DFT results

We ran DFT (r2SCAN) on YAg2Zn10 in Fmmm and found that its ΔE_f is -0.16 eV per atom.

When Y3Pt8Cu in R3m is calculated with DFT (r2SCAN), the ρ × λ (worst axis) is 15.3 ×10⁻¹⁶ Ω m².

When Ba2AgNpS5 in Cmc21 is calculated with r²SCAN+rVV10, the energy above the ground-state hull is 64 meV atom⁻¹, the E_coh is 4.84 eV per atom, the mass density is 5.53 g cm⁻³ and the heat of formation with spin-orbit effects included is -1.739 eV per atom.

We ran DFT (r2SCAN) on Y2Ni4CuGa3 in P-4m2 and found that its unscreened Drude ħω_p is 4.28 eV, its minimum principal-axis bare plasma energy ħω_p,min is 3.42 eV, its lowest bulk plasmon energy is 14.37 eV, its quasi-static Q_LSPR (−ε_1/ε_2) at 633 nm is 0.36, its solar energy absorption of an opaque layer is 35 % and its visible light transmittance of a 10 nm film is 28 %.